Relaxed structures from a DFT study of CH2CCH adsorbed on Al/Rh-terminated RhAl(110) precovered with 5.9 Al(CH3) per nm²

They can include metastable forms and reference structures, such as a clean host or a free molecule. Learned potentials proposed many of the starting structures, and made any amorphous part.

A slab (Al38C9H21Rh32), relaxed in rev-vdW-DF2 with the first 32 atoms held:
100
Lattice="10.3569 0 0 -3.4523 9.7646 0 0 0 25" pbc="T T F"
Rh 0.863 1.221 6
Al 3.452 1.221 6
Rh 6.042 1.221 6
Al 8.631 1.221 6
Al 0 3.662 6
Rh 2.589 3.662 6
Al 5.178 3.662 6
Rh 7.768 3.662 6
Rh -0.863 6.103 6
Al 1.726 6.103 6
Rh 4.315 6.103 6
Al 6.905 6.103 6
Al -1.726 8.544 6
Rh 0.863 8.544 6
Al 3.452 8.544 6
Rh 6.042 8.544 6
Al 0 0 8.114
Rh 2.589 0 8.114
Al 5.178 0 8.114
Rh 7.768 0 8.114
Rh -0.863 2.441 8.114
Al 1.726 2.441 8.114
Rh 4.315 2.441 8.114
Al 6.905 2.441 8.114
Al -1.726 4.882 8.114
Rh 0.863 4.882 8.114
Al 3.452 4.882 8.114
Rh 6.042 4.882 8.114
Rh -2.589 7.324 8.114
Al 0 7.324 8.114
Rh 2.589 7.324 8.114
Al 5.179 7.324 8.114
Rh 0.848 1.231 10.198
Al 3.455 1.231 10.206
Al 8.639 1.226 10.224
Al 5.177 3.647 10.242
Al 0 3.665 10.214
Rh 2.563 3.673 10.212
Rh -0.864 6.104 10.244
Al 1.727 6.111 10.209
Rh 4.33 6.102 10.246
Al -1.736 8.534 10.203
Rh 0.884 8.534 10.202
Rh 6.038 8.531 10.244
Al 3.453 8.553 10.219
Rh 6.065 1.236 10.255
Rh 7.757 3.654 10.269
Al 6.892 6.083 10.257
Al 0.011 0 12.302
Al 5.075 0.059 12.29
Al 3.431 4.902 12.255
Al 8.616 4.903 12.283
Al 0.012 7.334 12.327
Rh -0.909 9.701 12.257
Rh 7.778 0.003 12.422
Al 1.75 2.375 12.363
Rh 4.239 2.45 12.363
Al 6.962 2.412 12.436
Rh -0.779 2.458 12.399
Rh 0.903 4.904 12.429
Al 5.156 7.34 12.354
Rh 2.574 7.369 12.42
Rh 7.757 7.302 12.464
Rh 5.933 4.879 12.575
C 5.165 3.432 14.061
C 6.547 3.365 14.153
Al 8.688 1.225 14.339
Al -0.148 3.812 14.337
Al -1.592 8.689 14.303
Al 3.197 8.766 14.339
Al 1.898 6.048 14.357
Al 6.807 6.249 14.407
C 3.996 2.921 14.611
H 3.079 3.506 14.709
H 7.041 3.665 15.093
H 4.08 2.073 15.299
C -0.573 4.179 16.239
C 2.601 9.221 16.17
H 6.045 0.552 16.291
C 9.029 0.952 16.273
C 2.31 5.876 16.287
C 6.407 6.166 16.333
C -1.416 8.753 16.266
H 1.576 8.856 16.338
H -0.562 5.263 16.434
H 8.793 3.795 16.525
H 3.324 6.253 16.493
H 5.526 9.643 16.515
H -0.324 1.309 16.551
H 2.271 4.828 16.621
H 5.74 5.32 16.563
H -0.863 7.874 16.641
H -0.86 9.653 16.577
H 5.899 7.093 16.651
H -2.39 8.764 16.778
H 8.304 1.464 16.922
H 0.157 3.721 16.925
H 1.614 6.45 16.918
H 7.314 6.07 16.95
H 3.235 8.805 16.968

A slab (Al38C9H21Rh32), relaxed in rev-vdW-DF2 with the first 32 atoms held:
100
Lattice="10.3569 0 0 -3.4523 9.7646 0 0 0 25" pbc="T T F"
Rh 0.863 1.221 6
Al 3.452 1.221 6
Rh 6.042 1.221 6
Al 8.631 1.221 6
Al 0 3.662 6
Rh 2.589 3.662 6
Al 5.178 3.662 6
Rh 7.768 3.662 6
Rh -0.863 6.103 6
Al 1.726 6.103 6
Rh 4.315 6.103 6
Al 6.905 6.103 6
Al -1.726 8.544 6
Rh 0.863 8.544 6
Al 3.452 8.544 6
Rh 6.042 8.544 6
Al 0 0 8.114
Rh 2.589 0 8.114
Al 5.178 0 8.114
Rh 7.768 0 8.114
Rh -0.863 2.441 8.114
Al 1.726 2.441 8.114
Rh 4.315 2.441 8.114
Al 6.905 2.441 8.114
Al -1.726 4.882 8.114
Rh 0.863 4.882 8.114
Al 3.452 4.882 8.114
Rh 6.042 4.882 8.114
Rh -2.589 7.324 8.114
Al 0 7.324 8.114
Rh 2.589 7.324 8.114
Al 5.179 7.324 8.114
Rh 0.887 1.225 10.222
Al 3.472 1.202 10.229
Rh 6.056 1.222 10.226
Al 8.658 1.253 10.201
Rh 2.625 3.623 10.203
Al 0.002 3.659 10.198
Al 5.171 3.657 10.247
Rh 7.748 3.678 10.237
Rh -0.91 6.12 10.2
Al 1.724 6.106 10.229
Al 6.872 6.112 10.232
Al -1.725 8.545 10.228
Rh 0.861 8.537 10.23
Rh 6.053 8.536 10.227
Rh 4.29 6.111 10.278
Al 3.456 8.534 10.265
Rh 0.825 4.821 12.235
Al 1.849 9.692 12.245
Al 0.037 0.058 12.288
Al 6.916 2.47 12.344
Al 3.365 4.816 12.348
Al -1.724 4.892 12.301
Al -0.055 7.242 12.324
Rh 7.955 0.169 12.364
Al 1.778 2.42 12.357
Rh -0.803 2.53 12.429
Al 5.084 7.397 12.359
Rh -0.86 9.737 12.411
Rh 4.341 2.374 12.453
Rh 5.995 4.894 12.461
Rh 2.448 7.105 12.528
Rh 7.716 7.327 12.453
C 3.726 8.57 13.797
C 2.299 8.663 14.006
Al 8.623 1.304 14.338
Al 0.159 3.838 14.295
Al -1.89 8.717 14.349
Al 4.087 0.673 14.35
Al 4.95 3.72 14.373
Al 7.015 6.002 14.376
C 1.713 7.475 14.574
H 4.254 7.995 14.595
H 0.641 7.451 14.821
H 2.312 6.846 15.244
C 0.418 3.93 16.245
C -2.32 9.05 16.249
C 4.266 0.639 16.319
C 8.296 1.216 16.276
C 4.468 4.061 16.255
C 7.417 5.726 16.292
H 1.225 0.36 16.473
H 3.462 3.661 16.456
H 0.949 4.852 16.532
H 4.447 5.144 16.457
H -1.933 6.094 16.543
H 7.009 8.739 16.492
H 7.834 0.257 16.562
H 5.268 0.993 16.609
H 7.597 2.019 16.569
H 1.03 3.076 16.583
H 7.375 4.656 16.553
H 0.709 9.375 16.697
H 3.526 1.268 16.833
H -0.529 3.893 16.805
H 9.21 1.351 16.873
H -1.645 8.517 16.937
H 5.155 3.602 16.983
H 6.705 6.248 16.951

A slab (Al38C9H21Rh32), relaxed in rev-vdW-DF2 with the first 32 atoms held:
100
Lattice="10.3569 0 0 -3.4523 9.7646 0 0 0 25" pbc="T T F"
Rh 0.863 1.221 6
Al 3.452 1.221 6
Rh 6.042 1.221 6
Al 8.631 1.221 6
Al 0 3.662 6
Rh 2.589 3.662 6
Al 5.178 3.662 6
Rh 7.768 3.662 6
Rh -0.863 6.103 6
Al 1.726 6.103 6
Rh 4.315 6.103 6
Al 6.905 6.103 6
Al -1.726 8.544 6
Rh 0.863 8.544 6
Al 3.452 8.544 6
Rh 6.042 8.544 6
Al 0 0 8.114
Rh 2.589 0 8.114
Al 5.178 0 8.114
Rh 7.768 0 8.114
Rh -0.863 2.441 8.114
Al 1.726 2.441 8.114
Rh 4.315 2.441 8.114
Al 6.905 2.441 8.114
Al -1.726 4.882 8.114
Rh 0.863 4.882 8.114
Al 3.452 4.882 8.114
Rh 6.042 4.882 8.114
Rh -2.589 7.324 8.114
Al 0 7.324 8.114
Rh 2.589 7.324 8.114
Al 5.179 7.324 8.114
Rh 0.843 1.25 10.236
Al 3.447 1.222 10.198
Rh 6.063 1.196 10.221
Al 8.639 1.222 10.243
Al 0.002 3.663 10.199
Rh 2.57 3.667 10.217
Al 5.177 3.657 10.216
Rh -0.889 6.108 10.222
Al 1.729 6.111 10.208
Rh 4.322 6.098 10.243
Al 6.901 6.098 10.232
Rh 0.89 8.539 10.214
Al 3.455 8.546 10.237
Al -1.729 8.551 10.211
Rh 7.776 3.656 10.263
Rh 6.047 8.542 10.25
Al 6.865 2.425 12.299
Rh 4.323 2.458 12.281
Al -1.727 4.906 12.326
Rh 0.895 4.912 12.326
Al 3.435 4.874 12.319
Al 0.014 7.344 12.268
Al 5.186 7.311 12.313
Rh -0.895 9.74 12.274
Al -3.449 9.756 12.332
Al 5.104 0.045 12.413
Rh 2.598 7.362 12.444
Al 1.814 2.397 12.483
Rh 9.476 2.46 12.484
Rh 6.033 4.873 12.478
Rh -2.579 7.3 12.471
Rh 4.312 9.754 12.465
C -0.354 4.113 13.901
C 0.193 2.857 14.24
Al 5.022 3.482 14.313
Al 1.63 6.073 14.302
Al -1.526 8.631 14.294
Al 8.468 1.292 14.389
Al 6.847 6.126 14.398
Al 3.543 8.449 14.387
H -1.051 4.559 14.64
H 1.231 1.252 15.197
C 0.961 2.307 15.207
H 1.363 2.91 16.028
C 4.691 3.284 16.246
C 1.291 5.869 16.237
C -1.22 8.791 16.239
C 8.161 1.844 16.255
C 3.757 8.307 16.348
H 4.214 2.307 16.432
H 8.289 2.935 16.36
H 0.334 5.355 16.425
C 6.822 6.155 16.372
H -0.386 9.488 16.424
H 7.153 1.577 16.606
H 3.998 4.064 16.604
H 2.083 5.269 16.715
H 3.744 7.258 16.68
H -0.966 7.823 16.696
H 4.695 8.759 16.7
H 7.669 5.576 16.781
H 5.9 5.711 16.775
H 1.267 6.838 16.755
H 6.906 7.177 16.768
H -2.103 9.181 16.774
H 8.888 1.366 16.93
H 5.601 3.347 16.859
H 2.931 8.823 16.867

A slab (Al38C9H21Rh32), relaxed in rev-vdW-DF2 with the first 32 atoms held:
100
Lattice="10.3569 0 0 -3.4523 9.7646 0 0 0 25" pbc="T T F"
Rh 0.863 1.221 6
Al 3.452 1.221 6
Rh 6.042 1.221 6
Al 8.631 1.221 6
Al 0 3.662 6
Rh 2.589 3.662 6
Al 5.178 3.662 6
Rh 7.768 3.662 6
Rh -0.863 6.103 6
Al 1.726 6.103 6
Rh 4.315 6.103 6
Al 6.905 6.103 6
Al -1.726 8.544 6
Rh 0.863 8.544 6
Al 3.452 8.544 6
Rh 6.042 8.544 6
Al 0 0 8.114
Rh 2.589 0 8.114
Al 5.178 0 8.114
Rh 7.768 0 8.114
Rh -0.863 2.441 8.114
Al 1.726 2.441 8.114
Rh 4.315 2.441 8.114
Al 6.905 2.441 8.114
Al -1.726 4.882 8.114
Rh 0.863 4.882 8.114
Al 3.452 4.882 8.114
Rh 6.042 4.882 8.114
Rh -2.589 7.324 8.114
Al 0 7.324 8.114
Rh 2.589 7.324 8.114
Al 5.179 7.324 8.114
Rh 0.851 1.237 10.217
Al 3.449 1.224 10.198
Rh 6.055 1.197 10.214
Al 8.624 1.215 10.208
Al -0.001 3.659 10.199
Rh 2.555 3.671 10.236
Al 5.171 3.662 10.211
Rh 7.754 3.684 10.222
Al 1.727 6.095 10.243
Rh 4.318 6.098 10.25
Al 6.908 6.108 10.232
Al -1.722 8.547 10.216
Rh 0.893 8.532 10.221
Al 3.451 8.541 10.237
Rh 6.048 8.539 10.243
Rh -0.855 6.097 10.263
Al 0.002 0.019 12.318
Al 6.889 2.421 12.269
Rh 9.478 2.401 12.327
Rh 4.327 2.479 12.273
Al 3.46 4.882 12.332
Al 8.608 4.874 12.325
Al 5.193 7.319 12.313
Al 0.001 7.366 12.3
Rh -0.877 9.751 12.282
Al 5.111 0.055 12.413
Rh 4.281 9.744 12.444
Al 1.796 2.373 12.482
Rh 0.838 4.892 12.485
Rh 6.066 4.879 12.471
Rh -2.584 7.334 12.479
Rh 2.597 7.329 12.465
C -0.545 3.844 13.903
C 0.822 3.751 14.242
Al 8.626 1.321 14.302
Al 5.159 3.443 14.294
Al -1.613 8.753 14.313
Al 6.868 6.144 14.399
Al 1.604 6.232 14.389
Al 3.578 8.485 14.386
H -1.199 4.353 14.64
C 1.597 3.212 15.21
H 2.681 3.313 15.202
H 1.163 2.632 16.032
C 8.702 1.706 16.237
C 5.103 3.101 16.239
C -1.546 9.132 16.246
C 0.984 6.344 16.256
C 3.8 8.317 16.344
H 2.641 0.169 16.432
H 4.707 2.088 16.422
H 8.854 2.78 16.428
H -0.004 5.868 16.363
C 6.847 6.135 16.372
H 0.909 7.384 16.607
H -2.524 9.489 16.61
H 9.539 1.168 16.713
H 6.102 3.168 16.696
H 3.688 7.278 16.689
H 4.789 8.674 16.669
H 7.784 1.392 16.756
H 4.453 3.813 16.774
H 7.653 5.491 16.766
H 5.899 5.744 16.768
H 6.999 7.14 16.791
H 1.675 5.813 16.93
H -1.268 8.26 16.856
H 3.045 8.92 16.877

A slab (Al38C9H21Rh32), relaxed in rev-vdW-DF2 with the first 32 atoms held:
100
Lattice="10.3569 0 0 -3.4523 9.7646 0 0 0 25" pbc="T T F"
Rh 0.863 1.221 6
Al 3.452 1.221 6
Rh 6.042 1.221 6
Al 8.631 1.221 6
Al 0 3.662 6
Rh 2.589 3.662 6
Al 5.178 3.662 6
Rh 7.768 3.662 6
Rh -0.863 6.103 6
Al 1.726 6.103 6
Rh 4.315 6.103 6
Al 6.905 6.103 6
Al -1.726 8.544 6
Rh 0.863 8.544 6
Al 3.452 8.544 6
Rh 6.042 8.544 6
Al 0 0 8.114
Rh 2.589 0 8.114
Al 5.178 0 8.114
Rh 7.768 0 8.114
Rh -0.863 2.441 8.114
Al 1.726 2.441 8.114
Rh 4.315 2.441 8.114
Al 6.905 2.441 8.114
Al -1.726 4.882 8.114
Rh 0.863 4.882 8.114
Al 3.452 4.882 8.114
Rh 6.042 4.882 8.114
Rh -2.589 7.324 8.114
Al 0 7.324 8.114
Rh 2.589 7.324 8.114
Al 5.179 7.324 8.114
Rh 0.877 1.212 10.248
Al 3.457 1.215 10.227
Rh 6.021 1.229 10.2
Al 8.647 1.221 10.199
Al 0.005 3.664 10.238
Al 5.174 3.662 10.22
Rh 7.771 3.66 10.236
Rh -0.868 6.105 10.246
Al 1.732 6.11 10.234
Rh 4.317 6.1 10.245
Al 6.906 6.098 10.221
Al -1.717 8.535 10.225
Rh 0.86 8.536 10.249
Al 3.45 8.533 10.207
Rh 6.077 8.524 10.204
Rh 2.586 3.664 10.25
Rh 7.814 0.037 12.247
Al 1.742 2.422 12.302
Al 6.928 2.405 12.275
Al 8.609 4.854 12.323
Al 0.025 7.291 12.331
Al 5.175 7.388 12.305
Al -3.424 9.734 12.326
Al 1.799 9.761 12.313
Rh 4.346 2.425 12.438
Rh 0.895 4.855 12.416
Al 3.47 4.859 12.365
Rh 6.031 4.873 12.432
Rh 2.671 7.302 12.448
Rh 7.76 7.297 12.435
Rh -0.824 9.73 12.449
Rh -0.857 2.433 12.462
C 0.54 6.095 14.147
C 1.541 6.99 14.162
Al 8.571 1.027 14.29
Al 3.323 1.301 14.364
Al 0.148 3.527 14.358
Al 5.407 3.505 14.358
Al 6.696 6.233 14.358
Al -1.526 8.372 14.37
C 2.59 7.733 14.679
H 2.494 8.809 14.852
H -0.055 5.946 15.06
H 3.351 7.239 15.293
C 8.643 0.668 16.228
C 5.939 3.191 16.24
C 6.169 6.523 16.245
C 3.035 1.563 16.305
C 0.181 3.726 16.321
C -1.232 8.103 16.313
H 6.957 3.574 16.422
H 5.152 6.137 16.423
H 9.656 0.325 16.503
H 5.933 2.118 16.485
H 6.169 7.597 16.487
H 4.487 9.631 16.508
H 2.049 1.188 16.617
H 3.094 2.626 16.584
H -1.377 7.051 16.605
H -0.202 8.386 16.583
H -0.746 4.217 16.668
H 1.027 4.348 16.655
H 8.418 1.549 16.846
H 0.242 2.757 16.835
H 3.789 1.027 16.904
H -1.912 8.704 16.936
H 5.271 3.694 16.956
H 6.832 6.023 16.968

A slab (Al38C6H18Rh32), relaxed in rev-vdW-DF2 with the first 32 atoms held:
94
Lattice="10.3569 0 0 -3.4523 9.7646 0 0 0 25" pbc="T T F"
Rh 0.863 1.221 6
Al 3.452 1.221 6
Rh 6.042 1.221 6
Al 8.631 1.221 6
Al 0 3.662 6
Rh 2.589 3.662 6
Al 5.178 3.662 6
Rh 7.768 3.662 6
Rh -0.863 6.103 6
Al 1.726 6.103 6
Rh 4.315 6.103 6
Al 6.905 6.103 6
Al -1.726 8.544 6
Rh 0.863 8.544 6
Al 3.452 8.544 6
Rh 6.042 8.544 6
Al 0 0 8.114
Rh 2.589 0 8.114
Al 5.178 0 8.114
Rh 7.768 0 8.114
Rh -0.863 2.441 8.114
Al 1.726 2.441 8.114
Rh 4.315 2.441 8.114
Al 6.905 2.441 8.114
Al -1.726 4.882 8.114
Rh 0.863 4.882 8.114
Al 3.452 4.882 8.114
Rh 6.042 4.882 8.114
Rh -2.589 7.324 8.114
Al 0 7.324 8.114
Rh 2.589 7.324 8.114
Al 5.179 7.324 8.114
Rh 0.866 1.225 10.195
Al 3.449 1.223 10.205
Rh 6.061 1.197 10.225
Al 8.633 1.221 10.223
Al 0.004 3.659 10.205
Rh 2.586 3.657 10.195
Al 5.177 3.661 10.223
Rh 7.748 3.685 10.225
Rh -0.892 6.113 10.225
Al 1.726 6.101 10.223
Al -1.726 8.546 10.223
Rh 0.892 8.534 10.225
Rh 4.318 6.106 10.252
Al 6.907 6.102 10.255
Al 3.451 8.545 10.255
Rh 6.04 8.541 10.252
Al 0.015 0.022 12.326
Al 6.904 2.441 12.3
Rh 9.491 2.417 12.287
Rh 4.318 2.465 12.286
Rh 0.885 4.893 12.287
Al 3.437 4.861 12.326
Al 0 7.324 12.3
Al 5.18 7.322 12.333
Rh -0.884 9.755 12.286
Al 5.109 0.049 12.417
Al -1.656 4.832 12.413
Rh 7.759 0.005 12.484
Al 1.726 2.441 12.482
Rh 6.05 4.877 12.485
Rh -2.581 7.317 12.485
Rh 2.582 7.33 12.484
Al 8.725 1.435 14.313
Al 5.074 3.451 14.313
Al 1.557 5.94 14.313
Al -1.56 8.713 14.313
Al 6.886 6.116 14.407
Al 3.492 8.515 14.405
C 8.821 1.757 16.253
C 4.949 3.14 16.253
C 1.292 5.737 16.253
C -1.304 8.934 16.252
H 4.55 2.128 16.431
H 9.137 2.797 16.431
H 0.423 5.082 16.432
C 6.821 6.167 16.375
C 3.623 8.421 16.368
H -0.475 9.639 16.428
H 9.568 1.102 16.732
H 4.259 3.854 16.733
H 2.164 5.259 16.73
H 3.553 7.385 16.732
H 4.57 8.845 16.736
H -2.202 9.357 16.733
H 7.861 1.591 16.767
H 5.919 3.226 16.765
H 7.661 5.589 16.799
H 5.892 5.73 16.768
H 1.119 6.694 16.769
H 6.904 7.193 16.762
H -1.071 7.988 16.765
H 2.804 8.99 16.84
